First-principles data

## H2O adsorbed on the Ru(10-11) surface
RPBE//rev-vdW-DF2 results
remark: the same calculation in rev-vdW-DF2 missed its lab check on binding energies
harmonic Gibbs free energy of adsorption at 10 Pa and 200 °C: 0.80 eV
harmonic Gibbs free energy of adsorption at 10 Pa and 300 °C: 1.01 eV
harmonic Gibbs free energy of adsorption at 10 Pa and 400 °C: 1.21 eV